First-principles data

1. Sn monomer at a close-packed step on Ir(100): RPBE (remark: the same calculation in r2SCAN+rVV10 missed its lab check on metal adatoms) E_ads(step foot) relative to the gas-phase atom (negative = exothermic) -5.036 eV
2. isolated Cu adatom at the B-type step (triangular microfacet) on Ni(111): r2SCAN+rVV10 (remark: this method missed its lab check on metal adatoms) E_ads(step foot) relative to the gas-phase atom (negative = exothermic) -3.935 eV